DFT results

| formula | space group | system | functional | result |
|---|---|---|---|---|
| Co₅Pt₂ | C2/m | (001) surface plane, 11.4 Å film | PBEsol+DMFT | largest lasting moment of a d shell in the paramagnet 1.619 μB; largest instantaneous moment of a d shell 1.921 μB; mass enhancement of the quasiparticles 3.608 |
| FeCo2Al3 | P4/mmm | - | PBEsol+DMFT | largest lasting moment of a d shell in the paramagnet 0.523 μB; largest instantaneous moment of a d shell 1.692 μB; mass enhancement of the quasiparticles 1.569 |
| NbIr₈ | I4/mmm | - | PBEsol+DMFT | largest lasting moment of a d shell in the paramagnet 0.037 μB; largest instantaneous moment of a d shell 1.689 μB; mass enhancement of the quasiparticles 1.003 |
| CoPtNi2 | I4/mmm | (100) surface, 5.4 Å film | PBEsol+DMFT | largest lasting moment of a d shell in the paramagnet 1.850 μB; largest instantaneous moment of a d shell 1.959 μB |